| formula | symmetry | system | method | remark | result |
|---|---|---|---|---|---|
| gas-phase ligand exchange MoCp(CO)2(NO) + AlH3 → MoH(CO)2(NO) + AlH2Cp | - | - | PBE0-D3(BJ)//ωB97X-D3(BJ) | not checked against measurements | reaction enthalpy ΔHr (298 K) 221.1 kJ mol⁻¹ |
| 2H-WS2 | P63/mmc | interstitial H, 2H polytype, at the measured lattice, charge 0, Cs symmetry, local vibrational mode: the highest of 4, mainly a stretch of S-H | r²SCAN | rough, as the stretch pulls hard on its neighbours | vibrational frequency in the harmonic approximation 1824 cm⁻¹; wavenumber ν̃ in the harmonic approximation for ²H on the defect's H site 1303 cm⁻¹; harmonic vibrational wavenumber after ³²S → ³⁴S substitution of one S atom 1.43 Å from the H of the defect 1823 cm⁻¹ |
| gaseous Rh(CO)(NH3) | - | name: ammine(carbonyl)rhodium | ωB97M-V without VV10//ωB97X-D3(BJ) | - | electric dipole moment 6.20 D |
| SiH2(OSiH3)–OSiH3 + HF reaction in water (Si–O cleavage, cluster model of hydrogen silsesquioxane) | - | 3 further explicit waters, etchant at 1 mol/L, associative path | PBE0-D3(BJ)/SMD//B3LYP-D4 | this method missed its lab check | activation free energy at 25 °C (largest rise from the reactants or any earlier minimum) 50.4 kJ mol⁻¹; decadic logarithm of the Eyring–Polanyi rate per bond in s⁻¹ at 25 °C with etchant at 1 mol dm⁻³ 4.0 |
| free pair of neutral chlorine and palladium atoms | - | lowest electronic state found, positive if the Pd end is positive | scalar-relativistic r²SCAN | - | dipole moment at a separation of 2 Å 3.71 D |
| a free-standing (001) film of 4 cation layers cut from monoclinic (P21/c) Hf0.5Zr0.5O2 | - | Hf and Zr in alternate planes, in-plane lattice relaxed, with areas as cut, bare | LDA on r²SCAN+rVV10 geometries | not checked against measurements | bulk energy difference ΔE, parent phase minus monoclinic (P21/c) phase 0.3 meV per cation |
| the 180° domain wall on (110) in tetragonal PbTiO3 | - | at -1% biaxial strain across the polar axis | GGA-PBEsol | not checked against measurements | wall energy 235.2 mJ/m²; ΔE‡ for a one-step displacement of the whole domain wall, per wall area 284.0 mJ/m²; ΔP across the domain wall 224.8 μC cm⁻² |
| the reaction MoO(OH)* + H* → MoO* + H2O* on Si-terminated Mo5Si3(110) | - | - | RPBE//rev-vdW-DF2 | this method puts whole depositions too far uphill | reaction energy relative to isolated adsorbed species, without coadsorbate interactions 1.02 eV |
| substitutional Ti at the Ru site 4.2 Å below the Al/Ru-terminated RuAl(110) surface | - | - | r²SCAN+rVV10 on rescaled rev-vdW-DF2 geometries | the same calculation in rev-vdW-DF2 missed its lab check on pure metals; the slab may have a lower magnetic state | substitutional energy of Ti at the Ru site (μ_Ti and μ_Ru from the pure solids) -0.12 eV |
| the reaction cyclo[CH(SiCl3)CHCHCHCH]* → (Cp)* + SiCl3* on Ni/Si-terminated NiSi(010) (axes b < a < c) | - | - | rev-vdW-DF2 | - | r(Si···C) of the scissile bond in the transition structure 2.80 angstrom; ν‡ (magnitude of the imaginary frequency, fixed slab) 82 cm⁻¹; q_ads(TS), net Bader charge -1.53 e; zero-point energy correction to the forward activation energy -0.07 eV |
| monoclinic HfO2 | P21/c | C on O's site next to N on O's site, charge +3, on the O site with 3 Hf at 2.04 to 2.14 Å | r²SCAN | such values missed their lab check | initial-state O 1s core-level binding energy shift relative to the pristine crystal for an atom 3.5 Å from the defect center 0.90 eV; initial-state O 1s core-level binding energy shift relative to the pristine crystal for an atom 3.6 Å from the defect center 0.68 eV; initial-state O 1s core-level binding energy shift relative to the pristine crystal for an atom 3.7 Å from the defect center 0.90 eV; initial-state O 1s core-level binding energy shift relative to the pristine crystal for an atom 3.9 Å from the defect center 1.06 eV |
| ZnGaInO4 | P2/m | O vacancy next to N incorporated on the O sublattice (V_O–N_O), Ga and Zn ordered in rows, charge +1, Cs symmetry, local vibrational mode: the only one | PBEsol at r²SCAN's lattice | its lab check passed, but had no case like this | vibrational frequency in the harmonic approximation 778 cm⁻¹ |
| Si | - | substitutional In impurity next to a substitutional Ga impurity (In_Si–Ga_Si), charge -1, spin 1/2, about C3v symmetry, nucleus: Si with 4 Si at 2.35 to 2.36 Å, 7.94 Å from the atom with the most spin, mean of 3 alike | PBEsol on HSE06 geometries | the isotropic part lacks core polarization | ²⁹Si Fermi contact term -8.77 MHz; anisotropic ²⁹Si hyperfine constant b (A∥ = a + 2b) -1.52 MHz |
| N dangling bond bonded to two Si, close to the interface of Si3N4 on polar Al0.25Ga0.75N faces | - | 1.8 Å into the amorphous Si3N4 from interface 2, the N face, (000-1), of Al0.25Ga0.75N against Si3N4, total charge 0, reaction: among the atoms of N• + H2, a step that breaks N-H and N-H and forms N-Si, N-H and Si-H | r²SCAN + harmonic transition-state theory | one path at one site in one model; a more direct path may be much lower; only H's modes are counted; no tunnelling; not checked against measurements | forward kinetic isotope effect, kH/kD, at 125 °C 4.0; forward kinetic isotope effect, kH/kD, at 400 °C 2.4 |
| initially bare AlN(10-10), after adsorbing 4.3 HBr per nm² | - | 0.93 nm² cell | r²SCAN+rVV10 | - | q_N from Bader analysis before modification, averaged over surface N that will bond to 1 added H -2.42 e; mean net atomic charge (Bader) after modification, surface N with 1 added H neighbours -2.10 e; mean d(N–Al) of intact back bonds, pre-modification, surface N receiving 1 added H 1.804 angstrom; mean N–Al back-bond length after modification, intact back bonds of surface N bonded to 1 added H 1.881 angstrom |
| gaseous RhF4⁻ | - | triplet, anion of: rhodium tetrafluoride | B2GP-PLYP-D3(BJ)//ωB97X-D3(BJ) | the singlet is spin-contaminated, so the true gap is probably about twice this | electronic energy of the singlet state with respect to the triplet state 0.53 eV |
| SiCO glass without hydrogen (carbon content 9 at.%, represented by Si42C10O64) | - | reaction Si-C + HF → Si-F + H-C of one molecule with one Si-C bond, at one 1.89 Å bond picked as typical, with the attacked Si bonded to 2 O and 2 C, and the leaving C to 4 Si at angles of 84°, 103° and 112° to the bond | transition-state theory on r²SCAN+rVV10 | not checked against measurements; the glass is a bond-switching model; may be several orders of magnitude too high; no tunnelling or back reaction | log₁₀ k (k in s⁻¹, from the reactant complex, 25 °C) -20.3; common logarithm of the rate per bond in s⁻¹ at sorption equilibrium with 1 bar of gas at 25 °C -29.7 |
| non-crystalline In–Ga–Zn oxide with [In]:[Ga]:[Zn] = 4:2:3 | - | Ga atom (bonded to 5 O; 3.36 Å from the defect) at an O vacancy holding one H (charge -1; as H on metal; the missing O was bonded to 3 In and 1 Zn; nearest metals In at 2.2 Å, In at 2.2 Å, Zn at 2.3 Å, In at 2.3 Å and Ga at 3.2 Å) | r²SCAN | not checked against measurements; a learned potential made the glass; it may ionize in a larger cell; metals trap two of the electrons, and in HSE06 such forms are almost never as stable as charge +1; without the cell's charged background, about 0.2 eV higher per unit of positive charge; with the core hole its sign may differ | initial-state Ga 1s binding energy relative to the average for gallium in the defect-free film 0.41 eV; Ga 1s BE shift (initial state only, same atom, defective minus pristine) 0.23 eV |
| reaction GeCl2(NH2)2(g) + e⁻ → GeCl2(NH2)(g) + NH2⁻(g) | - | - | B2GP-PLYP-D3(BJ)//ωB97X-D3(BJ) | not checked against measurements | thermodynamic energy threshold E_thr at 0 K 2.97 eV |
| fully strained Al0.5Ga0.5N on (0001) GaN | - | Ga atom (bonded to 4 N at 1.95 to 1.97 Å; 1.0 Å into the GaN from the interface at the Ga face (0001) of GaN) in a stack | PBEsol ΔSCF on HSE06 geometries | atoms' shifts narrowly missed their lab check; one small model of the interface; the alloy is an ordered stand-in | ΔBE(Ga 2p) vs. the GaN interior mean 0.13 eV; Ga 2p core-level shift in the initial-state approximation, referenced to the mean line inside the GaN 0.12 eV; Ga 2p binding-energy shift due to final-state effects (reference: average line inside the GaN) 0.01 eV |
| gas-phase reaction TeHCl → TeH + Cl | - | - | ωB97M-V//PBE0-D3(BJ) | spin-orbit coupling is treated only roughly | bond dissociation enthalpy at 298 K 244.0 kJ mol⁻¹; ΔGr at 298 K and 1 bar 213 kJ mol⁻¹; ΔGr at 500 K and 1 bar 191 kJ mol⁻¹; ΔGr at 700 K and 1 bar 169 kJ mol⁻¹ |
| gas-phase reaction e + RhCl(CO) → CO⁺ + RhCl + 2e | - | - | ωB97M-V//ωB97X-D3(BJ) | not checked against measurements; a ground state's spin is unsure | thermodynamic energy threshold E_thr at 0 K 15.92 eV |
| an O vacancy near the interface of Al2O3 on GaN(0001) | - | 4.8 Å into the amorphous Al2O3 from interface 1, the Ga face, (0001), of GaN against Al2O3, at a site bonded to 3 Al, Fermi level at the VBM of GaN, against O2 molecules | HSE | one site in one model; not checked against measurements | formation energy (q = 0) 6.10 eV |
| otherwise H-passivated Si(110) surface | - | reaction PH3(g) → PH2* + H* (dissociative adsorption; PH2 goes to the Si atom and H to the Ge atom) at two bonded surface atoms (bare Si and bare Ge), 1.25 nm² cell | RPBE//r²SCAN+rVV10 | r2SCAN+rVV10 missed its lab check on barriers | activation energy with respect to the adsorbed reactant 0.70 eV; transition-state energy relative to the separated reactants 0.27 eV; Ea,rev 1.49 eV |
| amorphous Al2O3 with 7.2 OH per nm² | - | reaction O-H* + MoO2Cl2 → O-MoO2Cl* + HCl at a full inhibitor layer of hexanethiol (bound by HexSH + OH* → C6H13S* + H2O; 4.5 per nm²), 1.11 nm² cell, gas at 10 Pa | transition-state theory on HSE06-D3(BJ)//r²SCAN+rVV10 | not checked against measurements; one patch of a glass that a learned potential made; the slab has a lower form; with estimated vibrations | log10[k(400 °C)/s⁻¹] for the adsorbed precursor state reacting 0.5 |
| Hf0.5Zr0.5O2 in the polar orthorhombic Pca2_1 structure with Y replacing 3.12% and Gd replacing 3.12% of the cations, charge-balanced by vacancies on 1.56% of the O sites | - | stress-free, one quasi-random Hf15Zr15YGdO63 cell | DFT-LDA | - | one third of the trace of the static dielectric tensor at fixed strain 22.9; static k value along the long a-axis at fixed strain 20.0; b-axis static k value at fixed strain 24.4; clamped static relative permittivity along the polar axis c 24.3 |
| Sb substituting for W in amorphous WN | - | mean over sites | PBEsol on r²SCAN geometries | not checked against measurements; a learned potential made the glass | ΔE_sub, reference: bulk Sb, bulk W 2.78 eV |
| free-standing 1T-ZrS2 monolayer with O at the S site | - | - | dielectric-dependent range-separated hybrid r²SCAN | the defect holds the carrier little better than the perfect sheet does; such values missed their lab check | transition level ε(2+/0) measured from the VBM 0.16 eV; transition level ε(2+/0) measured down from the CBM 2.70 eV; position of the +2/0 defect transition level relative to E_vac -7.35 eV |
| TiO2 glass | - | one Ar atom, at one cell's bottleneck, centred 1.37 Å from the nearest atom of the undisturbed glass, closest contact Ar to O 2.49 Å, at the transition state | r²SCAN+rVV10 | a learned potential made the glass; bonds of the glass change; what the saddle joins is unconfirmed; the barrier is only a lower bound for its path; a lower path may be missing; the top is approximate, as no saddle converged | Bader topological charge of Ar 0.00 e; greatest distance moved by any atom of the glass 1.88 angstrom; deformation energy of the glass 3.41 eV; strain energy remaining after removal of the gas 1.05 eV |
| (111) TiSi surface | Pnma | outer planes as cut: Ti/Si/Ti/Ti at depths of 0.0/0.1/0.4/0.7 Å, axes: 6.5 × 3.6 × 5.0 Å | r²SCAN+rVV10//rev-vdW-DF2 | not checked against measurements | electron work function 3.95 eV |
| non-crystalline In–Ga–Zn oxide with [In]:[Ga]:[Zn] = 2:3:1 | - | O atom (bonded to 1 In, 2 Ga and 1 Zn; 3.72 Å from the defect) at interstitial H (charge -1; as H on metal; nearest metals Ga at 1.5 Å, Ga at 1.9 Å, Ga at 3.1 Å, Ga at 3.6 Å and In at 3.8 Å) | r²SCAN | not checked against measurements; a learned potential made the glass; usually not the lowest form at this charge; includes a lasting rearrangement of the glass; without the cell's charged background, about 0.2 eV higher per unit of positive charge; with the core hole its sign may differ | initial-state O 1s binding energy relative to the average for oxygen in the defect-free film -0.36 eV; O 1s BE shift (initial state only, same atom, defective minus pristine) -0.45 eV |
| Pca21 La:ZrO2 (6.25% La on the cation sublattice, 1.56% compensating V_O on the O sublattice, dopants filling adjacent (001) cation planes in sequence) | - | stress-free, Zr30La2O63 cell | r²SCAN+rVV10 | - | average Bader charge of La 2.13 e; average Bader charge of Zr 2.69 e; average Bader charge of O -1.35 e |